Computed values

Crystal, Case, Method, Remark, O K-edge absorption onset at a cross section of 0.25 Mb [eV], Center of gravity of the O K-edge absorption from 528 to 548 eV [eV], 1st peak energy in O K-XANES (of 5 peaks) [eV], O K-edge absorption peak energy (2nd of 5 peaks) [eV], O K-edge XANES peak position (peak 3 of 5) [eV], O K-edge XAS peak position (4th of 5 peaks) [eV]
amorphous InGaZnO4 (cooled at 270 K/ps), "O atom (neighbours Ga at 1.93 Å (which has 6 O), Ga at 1.95 Å (5 O), In at 2.18 Å (5 O)), defect-free, quenched sample 1, 1 eV broadening, energy scale calibrated to ZnO's measured peak", LAK with a full core hole on r²SCAN geometries, such values missed their lab check; a learned potential made the glass, 531.73, 538.96, 533.6, 536.7, 539.9, 545.6